Task: estimate the r2SCAN result for Zr3TiTe12 (space group Cm) (remark: doubtful: it includes the strain energy of another functional's geometry).
Answer: formation energy -0.75 eV/atom

Q: What does HSE06 give for SrMnF6 (space group R-3m)?
A: The formation energy is -3.11 eV/atom.

Q: What does AM05 give for Ag3AuC4N4S4 (space group P1) (remark: doubtful: it includes the strain energy of another functional's geometry)?
A: The formation energy is 0.33 eV/atom.

Q: What does LDA give for As1 Au2 Cs1 (space group Cmcm, no. 63) (remark: doubtful: it includes the strain energy of another functional's geometry)?
A: The formation energy is -0.23 eV/atom.

Task: estimate the r2SCAN+D3(BJ) result for Hf2 N4 Nb1 Ti1 (space group R3m, no. 160) (remark: doubtful: it includes the strain energy of another functional's geometry).
Answer: formation energy -1.77 eV/atom

Task: estimate the PBEsol result for Si5 Sn2 (space group C2/m, no. 12).
Answer: formation energy 0.10 eV/atom

Q: What does PET-MAD-S 1.6 (machine-learned potential) give for Sr3AsBi (space group Pmmn)?
A: The formation energy is -1.24 eV/atom.

Q: What does PET-MAD-S 1.6 (machine-learned potential) give for Ag1 Cl2 F4 Te1 (space group I4/mmm, no. 139)?
A: The formation energy is -1.43 eV/atom.

Q: What does HSE06 give for Ag2 Se1 Te3 Y2 (space group P-3m1, no. 164)?
A: The formation energy is -1.19 eV/atom.

Task: estimate the HSE06 result for Hf1 Mo2 O10 Zr1 (space group P-1, no. 2) (remark: doubtful: it relaxed to a cell whose proportions differ from the given one's by over 8%).
Answer: formation energy -2.58 eV/atom

Q: What does r2SCAN give for Pb5 S7 Sn2 (space group P-1, no. 2) (remark: doubtful: it includes the strain energy of another functional's geometry)?
A: The formation energy is -0.58 eV/atom.

Q: What does PBEsol give for Sn3GeCSi7 (space group Cm)?
A: The formation energy is 0.22 eV/atom.